compound & space group & system & method & remark & result & expt. \\
\hline
tetragonal NiCoK2F6 & No. 123 & - & DFT-PBEsol & doubtful: a missing or small moment may come from starting with too little spin, or none & enthalpy of formation -2.06 eV atom⁻¹ & - \\
orthorhombic SiAsCl & No. 46 & - & r2SCAN+D3(BJ) & - & hole effective mass (harmonic mean over directions) 1.530 m_e & - \\
SnIn2Te4 & - & sheet, on the lattice of SnSc2Te4 & DFT-PBE & - & WF 4.90 eV & - \\
tetragonal FePr2BaTe5 & No. 140 & - & DFT-PBE & - & V/N 32.5 A^3/atom & - \\
O3-CoNaO2 & No. 166 & at 5 GPa & DFT-PBE & - & lowest zone-center optical phonon frequency (negative if imaginary) 206.9 cm-1 & - \\
Cd4SeTe3 & I-42m & - & PBE+D3 & doubtful: it includes the strain energy of another functional's geometry & enthalpy of formation -0.45 eV atom⁻¹ & - \\
trigonal Sc2Zn2S5 & No. 164 & - & PBE+D3(BJ) & - & elastic stiffness constant C13 23.47 GPa; elastic stiffness constant C33 80.05 GPa; elastic stiffness constant C44 18.56 GPa; ν (Hill average) 0.265 & - \\
WMoO6 & Imma & +2.4% uniaxial strain along [001] & DFT (LDA) & - & strain energy 3.552 meV atom⁻¹; uniaxial stress (+ tensile, − compressive) 3.676 GPa & - \\
orthorhombic Ni5Pd4Fe2Mn & No. 25 & - & DFT-PBEsol & - & total magnetic moment per atom 1.17 Bohr magnetons per atom & - \\
trigonal ordered MgSe0.25Te0.75 & No. 156 & -1.5% biaxial strain in the (0001) plane, other dimensions held & HSE06@PBE & - & calculated direct band gap 2.922 eV & - \\
L12 Fe3Ni & Pm-3m & - & PET-OMat-S (machine-learned potential) & - & V/N 10.4 A^3/atom & - \\
WTe2 & - & two-dimensional (2D) nanosheet & MS2 & - & mean density of states in a window of roughly ±0.4 eV centred on EF 0.202 states/eV per atom & - \\
tetragonal CaNa2H2Cl2 & No. 123 & - & HSE06@PBE & - & calculated bandgap 3.82 eV & - \\
rock-salt InAs & - & - & DFT-PBE & - & elastic stiffness constant C44 15.36 GPa & - \\
rhombohedral Ge5Si9 & No. 160 & - & Tersoff (force field) & - & lowest zone-center optical phonon frequency (negative if imaginary) 49.74 cm-1 & - \\
trigonal Se & - & +1% uniaxial strain along [0001] & DFT (LDA) & - & calculated bandgap 0.23 eV & unstrained Se (P3121): band gap 1.8 eV (0 K) \\
Y2RhZn & P4/mmm & +3% biaxial strain in the (001) plane & DFT-PBE & without LO-TO splitting & highest optical phonon frequency at Γ 186 cm-1 & - \\
orthorhombic CrCdRbF6 & No. 74 & - & PBE+U & - & largest single-site spin moment (m_max) 2.900 μ_B & - \\
monoclinic GeSiN2O & No. 8 & -2.4% uniaxial strain along [001] & HSE06@PBE & - & calculated direct band gap 5.224 eV & - \\
orthorhombic Sc2LuN3 & No. 71 & +2.4% uniaxial strain along [001], other dimensions held & DFT-PBE & - & nearest-neighbor distance averaged over all atoms 2.289 Å; shortest center-to-vertex distance in the N coordination polyhedron 2.279 Å; maximum distance from N to its first-shell neighbors 2.368 Å & - \\
fcc Cu & - & - & revPBE & - & mean density of states in a window of roughly ±0.2 eV centred on EF 0.310 states/eV per atom; mean Fermi speed 10.79 10⁵ m/s; Voigt–Reuss–Hill shear modulus 46.71 GPa; Young's modulus (Voigt–Reuss–Hill average) 124.8 GPa; elastic stiffness constant C11 158.8 GPa; elastic stiffness constant C12 110.5 GPa & shear modulus 44 GPa (fcc), Young's modulus 117 GPa (fcc), C11 170 GPa (fcc, single crystal, listed beside 0 K calculations), C12 122 GPa (cubic, 298 K) \\
In6AlP5As2 & R3m & - & PET-OMat-S (machine-learned potential) & - & V/N 26.5 A^3/atom & - \\
Pd3NiGe2Si2 & Pm & +2% biaxial strain in the (001) plane & DFT-PBEsol & - & mean density of states in a window of roughly ±0.2 eV centred on EF 0.251 states/eV per atom; strain energy 7.558 meV atom⁻¹; mean in-plane stress σ∥ (positive = tensile) 4.028 GPa & - \\
NiAs-type TiAs & No. 194 & started as NiAs type & DFT (r2SCAN) & - & calculated bandgap 0.00 eV & - \\
ordered SnS1.25Se0.75 & - & two-dimensional (2D) nanosheet, -1% uniaxial strain in its plane, at right angles to a shortest lattice vector & HSEsol & doubtful & EA 4.93 eV & - \\
hexagonal Zn3AuB & No. 191 & at 6 GPa & WC & - & calculated bandgap 0.00 eV & - \\
hcp Cd & - & -1% biaxial strain in the (0001) plane & DFT-PBE & without LO-TO splitting & highest optical phonon frequency at Γ 94 cm-1 & - \\
rhombohedral GaSbTe3 & No. 160 & - & PBE+D3(BJ) & - & mean density of states in a window of roughly ±0.2 eV centred on EF 0.328 states/eV per atom & - \\
monoclinic Ni3CoGe2Si2 & No. 6 & - & DFT-PBEsol & - & V/N 12.3 A^3/atom & - \\
tetragonal B4AsSb3 & No. 115 & - & DFT-PBE & - & enthalpy of formation 0.32 eV atom⁻¹ & - \\
monoclinic InCu2ScO4 & No. 12 & +1.5% uniaxial strain along [001] & GLLB-SC & - & calculated direct band gap 2.872 eV & - \\
L11 CuNi & - & - & DFT-PBE & - & mean Fermi speed 3.414 10⁵ m/s & - \\